First-principles data

When dicarbonyl(cyclopentadienyl)(ethyl)ruthenium adsorbed on bare Mo(110) (1.12 nm² cell) is calculated with rev-vdW-DF2//r2SCAN+rVV10 (remark: this method missed its lab check on desorption), the molecular E$_{ads}$, negative for exothermic adsorption is -3.86 eV.

When a C atom (bonded to 3 H and N; C-N 1.44 Å; one of 4 alike) of intact adsorbed Sn(NMe2)4 on bare Ru(0001) (coverage 0.99 per nm²) is calculated with r2SCAN ΔSCF on r2SCAN+rVV10 geometries (remark: not checked against measurements; partly dissociated, with a bond stretched by over 18%; at best metastable, as a reacted form is lower), the C 1s core-level shift (CLS) from C bonded to 3 H and one N in the isolated Sn(NMe2)4 molecule, aligned to the vacuum level by adding the adsorbate-free slab's work function is -1.16 eV, the initial-state C 1s binding-energy shift vs. C bound to 3 H and N in Sn(NMe2)4(g), with the adsorbate-free surface's work function added is 0.87 eV and the final-state (screening) part of the C 1s shift (relative to C bonded to 3 H and N in gaseous Sn(NMe2)4, after adding the adsorbate-free surface's work function) is -2.03 eV.

When the nearest metal to an H on metal at interstitial H (charge -1) in low-density a-InGaZnO$_4$ (ρ = 5.53 g/cm³) is calculated with r2SCAN ΔSCF (remark: not checked against measurements; a learned potential made the glass; without the cell's charged background, about 0.2 eV higher per unit of positive charge; most sites include a lasting rearrangement of the glass; most sites probably have a lower form), the mean Ga 2p core-level binding-energy shift over 7 Ga sites (relative to the Ga mean in the defect-free film) is -0.19 eV, the minimum Ga 2p core-level binding-energy shift over 7 Ga sites (relative to the Ga mean in the defect-free film) is -0.43 eV, the highest Ga 2p core-level shift among 7 Ga sites, relative to the mean Ga 2p binding energy of the defect-free film is 0.19 eV, the ΔE$_B$(Ga 2p) averaged over the 3 sites with a first coordination shell of 3 O and 1 H, measured from the mean Ga value in the film without defects is -0.14 eV and the ΔE$_B$(Ga 2p) averaged over the 4 sites with a first coordination shell of 4 O and 1 H, measured from the mean Ga value in the film without defects is -0.22 eV.

When an O atom (bonded to 2 In and 1 Ga at 1.89 to 2.08 Å) in amorphous indium gallium zinc oxide with an atomic ratio of In:Ga:Zn = 2:1:1 (defect-free, quenched sample 6) is calculated with LAK on r2SCAN geometries (remark: such values missed their lab check; a learned potential made the glass), the ¹⁷O quadrupole coupling constant (C_Q) is 3.57 MHz.